Calculated properties

When PbTl2Se3 (C2/m, No. 12) is calculated with DFT-PBEsol, the density of electronic states g(E) within roughly 0.4 eV on either side of the Fermi level is 0.441 states/eV per atom.
When Mg2SrBaSi2 (P4mm, No. 99) (uniaxial [100] strain of -2.4%) is calculated with DFT (r2SCAN), the cell parameter along the c axis is 7.806 Å, the ρ is 3.407 g/cc, the mean NN distance is 2.966 Å, the shortest center-to-vertex distance in the Si coordination polyhedron is 2.756 Å, the longest center-to-vertex distance in the Si coordination polyhedron is 2.830 Å and the strain averaged over the two transverse directions is 0.556 %.
When Al3Zn3Hf2 (Pmmm, No. 47) is calculated with MS-B86bl, the density of electronic states g(E) within roughly 0.2 eV on either side of the Fermi level is 0.269 states/eV per atom.
When TaCr8 (I4/mmm, No. 139) is calculated with MACE-MPA-0 (machine-learned potential), the ΔH_f is 0.0 eV per atom.
When BaPb (P-1) is calculated with hybrid DFT (HSE06), the computed E_g is 0.0 eV.
When Al4CuNi5 (P4/mmm, No. 123) is calculated with DFT-PBEsol, the bulk elastic modulus is 178 GPa.
When Al6Te7Se (Pm, No. 6) (under 0.5 GPa) is calculated with r2SCAN+D3(BJ), the a-axis length is 6.965 Å, the b is 3.947 Å, the cell parameter along the c axis is 13.43 Å, the ρ is 5.181 g/cc, the mean NN distance is 2.665 Å and the shortest center-to-vertex distance in the Al coordination polyhedron is 2.536 Å.
When Ni6TeSe7 (Cm, No. 8) is calculated with hybrid DFT (HSE06) (remark: doubtful: it includes the strain energy of another functional's geometry), the ΔH_f is -0.3 eV per atom.